Calculated properties

compound, space group, system, method, remark, result
isolated Bi adatom at the A-type step (square microfacet) of Ir(111), -, -, r2SCAN+rVV10, this method missed its lab check on metal adatoms, "Ead at the lower side of the step edge (isolated-atom reference, negative = stable) -5.456 eV"
hydrogen-passivated germanium (110) surface outside the reaction site, -, "reaction SiF4(g) → SiF3* + F* (dissociative adsorption) at two bonded surface atoms (bare Ge and bare Ge), 1.36 nm² cell", rev-vdW-DF2//r2SCAN+rVV10, not checked against measurements, adsorption energy before reaction (negative if bound) -0.18 eV; E_rxn (product vs. separated reactants) -0.27 eV
alpha-Al2O3, -, "substitutional N impurity at the O site neighboring a substitutional Ca impurity at the Al site, charge -1, spin 1/2, about C1 symmetry, nucleus: O with 4 Al at 1.85 to 1.99 Å, 2.59 Å from the atom with the most spin", HSE, -, isotropic hyperfine parameter a for ¹⁷O -13.5 MHz; anisotropic ¹⁷O hyperfine coupling constant b (A∥ = a + 2b) -6.89 MHz; ¹⁷O quadrupole coupling constant 2.39 MHz; EFG asymmetry parameter η 0.53; spin-up minus spin-down electron count in the atom's Voronoi cell 0.038 electrons; integrated s spin density inside the atomic PAW sphere 0.002 electrons
monoclinic ZrO2, P21/c, "Ti on Zr's site, net spin 2 μB at charge +2 and 1 μB at charge +1", HSE, the same atoms are lower as another defect; such energies were too low in their lab check, vertical emission energy for radiative capture of an electron by the defect in charge state +2 3.53 eV
boundary diffusion of Co in fcc Cu along the Σ11 (332)[1-10] symmetric tilt boundary, -, -, GGA-PBEsol, the same calculation in r2SCAN missed its lab check, "ΔE_sub of Co relative to the most stable Co state there 0.00 eV; relative energy of the substitutional Co–vacancy pair on Cu sites, referenced to the most stable Co state there 0.67 eV; relative stability of the Co interstitial/interstitialcy (energy above the lowest-energy Co state there) 0.94 eV"
Cl on O's site in amorphous In-Ga-Zn oxide (In:Ga:Zn = 1:1:4), -, "at an O site originally bonded to Zn at 1.91 Å, Zn at 1.92 Å, In at 2.08 Å", HISS, a learned potential made the glass; not checked against measurements; one site in one model; one of its charges may have a lower form; includes a lasting rearrangement of the glass, (+1/−1) transition level below the conduction band -0.65 eV
amorphous In-Ga-Zn oxide (In:Ga:Zn = 2:1:3), -, "Ga atom (bonded to 4 O; 3.43 Å from the defect) at interstitial H (charge -1; as H on metal; nearest metals Ga at 1.6 Å, Zn at 1.9 Å, Zn at 3.1 Å, In at 3.2 Å and In at 3.3 Å)", r²SCAN, "not checked against measurements; a learned potential made the glass; usually not the lowest form at this charge; includes a lasting rearrangement of the glass; without the cell's charged background, about 0.2 eV higher per unit of positive charge; with the core hole its sign may differ", "ΔEB(Ga 1s, initial state) with respect to the pristine-film Ga average -0.06 eV; Ga 1s binding energy shift in the initial-state approximation, relative to the same atom without the defect 0.11 eV"
TaN, #187, "In diffusion by exchange with a vacancy, on N's site, paired with a vacancy of N, rich limits set by the pure elements or spontaneous vacancies, ignoring other compounds", RPBE on r2SCAN geometries, the same calculation in r2SCAN missed its lab check; may not be converged with the cell's size; a structure wasn't relaxed in its final electronic state; diffusion in real samples may be far faster, Ta-rich activation energy for diffusion via equilibrium vacancies 5.19 eV; N-rich activation energy for diffusion via equilibrium vacancies 7.08 eV
"hydroxylated monoclinic HfO2(-111) surface (2.3 terminal OH/nm², 2.3 bridging OH/nm²)", -, "surface Hf atom (bonded to 6 O, and to O of the adsorbate; 1.8 Å below the adsorbate-free surface's top heavy atom) beside the adsorbed product of the step O-H* + O-Ti(OiPr)3* → (O)2Ti(OiPr)2* + iPrOH (earlier: Ti(OiPr)4 binds at O-H and loses OiPr as iPrOH), coverage 0.76 per nm²", r2SCAN ΔSCF on r2SCAN+rVV10 geometries, "its lab check passed, but had no case like this; its calibration, in a metal, may not carry over; the product may have lower forms; less sure for a transition metal in a compound", "Hf 4f7/2 binding energy (referenced to the vacuum level of the adsorbate-free surface, calibrated to one measured line) 21.40 eV"
solid Al(C7H9N)Cl3 (C7H9N has SMILES Cc1cncc(C)c1), -, "molecular crystal, space group P-1, 2 formula units per primitive cell, hypothetical packing copied from the Ga analogue", r2SCAN+rVV10//rev-vdW-DF2, the same calculation in rev-vdW-DF2 missed its lab check on differences between like compounds; melting and decomposition are ignored; a very soft mode may overstate the entropy and pressure, log10 of the vapor pressure in Pa at 100 °C 0.1
amorphous oxide of In and Ga in the atomic ratio 1:2, -, "O atom (neighbours Ga at 1.82 Å (which has 5 O), In at 2.10 Å (5 O), In at 2.21 Å (5 O)), defect-free, quenched sample 8, 1 eV broadening, energy scale calibrated to ZnO's measured peak", r2SCAN with half a core hole, not checked against measurements; a learned potential made the glass, "absolute height of the 1st of 4 peaks in the oxygen K-edge absorption spectrum 1.23 Mb; absolute height of the 2nd of 4 peaks in the oxygen K-edge absorption spectrum 1.04 Mb; σ_peak (O K-edge XAS, peak 3 of 4) 0.98 Mb; O K-edge XAS intensity at the top of peak 4 of 4 (as a cross section) 0.37 Mb"
the aqueous cleavage of the Si-O bond of SiH(GeH3)2-OH (a cluster model of SiGe) by OH⁻, -, "3 further explicit waters, etchant at 1 mol/L, associative path", r2SCAN-D4/SMD//B3LYP-D4, this method missed its lab check; the change with temperature is unreliable, "log10 k (Eyring, per bond, k in s⁻¹, 80 °C, 1 M etchant) 4.1"
Ta2AlC, #194, "Os diffusion by exchange with a vacancy, on Al's site, paired with a vacancy of Al", r²SCAN, not checked against measurements; the host rearranges differently round the pair and the lone vacancy, "Eb(solute–vacancy), with Eb > 0 for attraction 0.12 eV"
wurtzite AlN, -, "substitutional Be impurity at the Al site, charge 0, spin 1/2, about C3v symmetry, nucleus: N with 3 Al at 1.88 to 1.89 Å, with the most spin", HSE, -, p-orbital spin population in the atom's PAW sphere 0.489 electrons
an α-In2Se3-type monolayer of Al2SSe2 (S-Al-Se-Al-Se from the bottom), -, "the polar form is the one with its fourfold metal below, uniform polarization reversal at fixed lattice", LDA, not checked against measurements, "forward switching barrier from the polar form 99.01 meV per 5-atom cell; switching barrier, reversed → polar form 45.04 meV per 5-atom cell"
amorphous In-Ga-Zn oxide (In:Ga:Zn = 4:1:1), -, "In atom (bonded to 6 O; 3.16 Å from the defect) at interstitial H (charge -1; as a hydroxyl; nearest metals In at 2.5 Å, In at 2.7 Å, In at 2.8 Å, In at 3.2 Å and In at 3.3 Å)", HSE06 on r2SCAN geometries, "such values missed their lab check, which had only other elements; a learned potential made the glass; metals trap two of the electrons, and in HSE06 such forms are almost never as stable as charge +1; includes a lasting rearrangement of the glass", ¹¹⁵In quadrupole coupling C_Q (eQV_zz/h) -117 MHz
F-43m InSb containing 4.5×10²⁰ cm⁻³ of C_In defects (3.12% of In sites), -, "periodic array of neutral dopants, at the undoped r2SCAN+rVV10 lattice, no spin-orbit coupling", r²SCAN, not checked against measurements; its carriers are neither clearly free nor bound, "valence-band shift ΔEv relative to the undoped crystal, aligned at the host cores -0.029 eV; spectral weight PKm(k) of the valence band edge state 95 %; C contribution to the valence band maximum 0.4 %"
an O vacancy near the interface of amorphous La2O3 on amorphous HfO2, -, "0.4 Å into the amorphous La2O3 from interface 2, at a site bonded to 1 Hf + 3 La", HSE, one site in one model; the defect moves or rebonds away from this site, "net spin moment, q = +2 0.00 μB; smallest La-La interatomic distance across the vacant site (charge state +2) 3.66 Å"
sulfur replacing one silicon atom in the outermost layer of the (0001) surface of Ti5Si3 terminated by silicon and titanium, -, -, RPBE on rescaled rev-vdW-DF2 geometries, the same calculation in rev-vdW-DF2 missed its lab check on pure metals; reference state: not fully relaxed, E_segr from a like site at 5.1 Å depth to this site (negative if exothermic) -1.54 eV
"Ge-Sn co-doped m-ZrO2 (P21/c), 3.12 cat% Ge and 3.12 cat% Sn", -, "stress-free, one quasi-random Zr30GeSnO64 cell", r2SCAN+rVV10, not checked against measurements, "Hill bulk modulus, BH 185 GPa; shear modulus G (VRH) 82 GPa"
bare Ti(0001) surface, -, "ordered monolayer of the phosphonic acid C8H19O3P (R-PO(OH)2 → RPO3H* + ½ H2, R = octyl)", optB88-vdW on rev-vdW-DF2 geometries, "not checked against measurements; r2SCAN+rVV10's magnetism here may be an artefact; a small difference, which magnifies errors; at one density or more, a packing with broken molecules is lower, so the layer may not last; at one density or more, without spin, though the layer may be magnetic; at one density or more, a packing that reacted further is lower, so the layer may not last", "reaction energy ΔEr per molecule inserted into the monolayer (from 3.37 to 3.85 molecules/nm², negative if downhill) -4.3 eV"
the aqueous oxidation of the Ge-Si bond of Ge(OH)3-SiH3 (a cluster model of SiGe) by H2O2 with F⁻, -, "3 further explicit waters, etchant at 1 mol/L, its parts already together, multistep oxidation", LC-ωPBE-D3(BJ)/SMD//B3LYP-D4, "this method missed its lab check; B3LYP-D4 and ωB97M-V disagree, so the saddle may be misplaced; ωB97M-V's barriers for Ge and SiGe are far above those from measured etch rates", "effective activation Gibbs energy at 25 °C (maximum rise above the lowest preceding minimum, reactants included) 101.4 kJ/mol; log₁₀(k_TST/s⁻¹) per bond (25 °C, [preassociated etchant] = 1 M) -5.0"
ZnInGaO4, #160, "substitutional Mg impurity at the Ga site, ordered model, charge -1, no free-carrier scattering, 1e20 defects/cm³", r2SCAN + T-matrix and Boltzmann transport, "this method missed its lab check on dopants that give free carriers; the real, disordered material conducts heat much less well", "avg. phonon-defect scattering rate (ΔM only, f = 1.5 THz) 0.21 ns⁻¹; avg. phonon-defect scattering rate (ΔM only, f = 4 THz) 2.7 ns⁻¹"
4H-SiC, -, "substitutional La impurity at the Si site, 4H polytype, quasi-cubic (k) Si site, neutral, 1 unpaired electron, 1e20 defects/cm³, averaged over directions", HSE06 (partly with r2SCAN force constants) + T-matrix and Boltzmann transport, "the same calculation in r2SCAN missed its lab check; leaves out scattering by the defect's spin or reorientation; from a small supercell, whose images affect the defect strongly; the force constants are rough", relative lowering of the 300 K lattice thermal conductivity 74 %; 1/κ_defective − 1/κ_pristine at room temperature 6.2 m K/kW
antiferroelectric PbZrO3, -, substitutional Be impurity at the Zr site, HSE, the host's gap is unsure, (0/−2) transition level above the valence band 0.60 eV; (0/−2) transition level below the conduction band 3.32 eV
"tetragonal (P42/nmc) ZrO2 co-doped with La on 3.12% and Sc on 3.12% of the cation sites, with compensating vacancies on 1.56% of the O sites", -, "stress-free, one quasi-random Zr30LaScO63 cell", r2SCAN+rVV10, -, "effective CN of La 7.7; d_mean(La), bond length 2.435 Å; effective CN of Zr 6.7; d_mean(Zr), bond length 2.154 Å; effective CN of Sc 6.1; d_mean(Sc), bond length 2.142 Å"
"silicon (100) surface (2×1) whose dimers each carry one hydrogen atom and one OH group, with all the groups on the same side of the row", -, "Cl atom (in Cl2P; bonded to P; one of 2 alike) of reacted PCl3 (split into Cl2P (on Si) and Cl (on Si)), coverage 0.85 per nm²", r2SCAN ΔSCF on r2SCAN+rVV10 geometries, "not checked against measurements; the surface is metastable, as it has a lower form; other products may be lower", Cl 2p3/2 binding energy shift relative to Cl bonded to P in gas-phase PCl3 -2.31 eV; ΔBE_initial(Cl 2p3/2) vs. Cl bonded to P in PCl3(g) -0.53 eV; core-hole screening part of the Cl 2p3/2 CLS relative to Cl bonded to P in an isolated PCl3 molecule -1.78 eV
"clean In2O3(111) (bixbyite, space group Ia-3)", -, "surface O atom (bonded to 3 In, and to Ti of the adsorbate; 0.5 Å below the adsorbate-free surface's top heavy atom; O-In 2.19 to 2.23 Å, O-adsorbate Ti 2.12 Å) beside reacted TiCl4 (split into Cl3Ti (on In and O) and Cl (on In)), coverage 0.56 per nm²", PBEsol ΔSCF on r2SCAN+rVV10 geometries, "its lab check passed, but had no case like this; other products may be lower", "O 1s binding energy (referenced to the vacuum level of the adsorbate-free surface, calibrated to one measured line) 535.52 eV; O 1s binding energy shift relative to the substrate peak 0.41 eV"
amorphous oxide of In and Ga in the atomic ratio 2:1, -, "Ga atom (bonded to 5 O; 3.47 Å from the defect) at an O vacancy holding one H (charge -1; as H on metal; the missing O was bonded to 3 In and 1 Ga; nearest metals In at 1.9 Å, Ga at 2.1 Å, In at 2.1 Å, In at 2.6 Å and In at 3.3 Å)", HSE06 on r2SCAN geometries, "such values missed their lab check; a learned potential made the glass; the structure isn't a minimum in HSE06; it may ionize in a larger cell; metals trap two of the electrons, and in HSE06 such forms are almost never as stable as charge +1", ⁷¹Ga quadrupolar coupling constant C_Q -15.0 MHz
gas-phase ligand-exchange reaction BBr3 + SiCl(CH3)3 → BBr2Cl + SiBr(CH3)3, -, -, CCSD(T)//ωB97X-D3(BJ), not checked against measurements, molar reaction enthalpy ΔrH at T = 298 K -6.2 kJ/mol
gaseous Y(NMe2)3, -, name: tris(dimethylamido)yttrium, r2SCAN-D4//ωB97X-D3(BJ), not checked against measurements, vertical ionisation energy (VIE) 6.48 eV; adiabatic ionization energy 6.51 eV; vertical first electron affinity 0.30 eV; EA (adiabatic) 0.57 eV; vertical photodetachment energy of the anion 0.69 eV
V2N, #162, "substitutional Ag impurity at the N site, the lowest of the inequivalent sites", r²SCAN, not checked against measurements, solution energy of Ag relative to bulk Ag and N2 8.97 eV